DFT results

LDA predicts that trigonal ScB2N3 (P3m1) has a density of states within about 0.4 eV of the Fermi energy of 0.423 states/eV per atom.
LDA gives tetragonal NbZrHf2O8 (P-4m2) ((001) biaxial strain, ε = -1.2%) (remark: doubtful: the average over energy may be far from the value at the Fermi level itself, and can even change the other way) a density of states within about 0.4 eV of the Fermi energy of 0.266 states/eV per atom.
PBEsol gives trigonal HfSeTe (P3m1) a density of states within about 0.4 eV of the Fermi energy of 0.180 states/eV per atom.
rev-vdW-DF2 gives AlB5N6 (P3m1) a density of states within about 0.4 eV of the Fermi energy of 0.118 states/eV per atom.
PBEsol gives Ru4GeSn (P-6) a density of states within about 0.4 eV of the Fermi energy of 1.303 states/eV per atom.
PBEsol gives trigonal Ni7PtSi4 (P-3m1) (external pressure of 5 GPa) a density of states within about 0.4 eV of the Fermi energy of 0.487 states/eV per atom.
rev-vdW-DF2 gives HfVSSe3 (P3m1) a density of states within about 0.4 eV of the Fermi energy of 0.454 states/eV per atom, a spin polarization around the Fermi energy of 55.43 % and a largest atomic spin magnetic moment of 1.161 μB.
r²SCAN gives cubic elemental tin (Sn) (Pm-3m) a density of states within about 0.4 eV of the Fermi energy of 0.534 states/eV per atom.